Computed values

## Σ3 (112)[1-10] symmetric tilt grain boundary of CsCl-structured NiAl with substitutional Ag on Al sites, solute coverage 4.98 atoms/nm²
r²SCAN results
remark: the solute changed the boundary's structure
shortest Ag-Ni distance: 2.46 Å
shortest Ag-Al distance: 2.53 Å
Bader charge of the Ag solute: -0.69 e
expansion normal to the boundary, relative to the clean one: 0.09 Å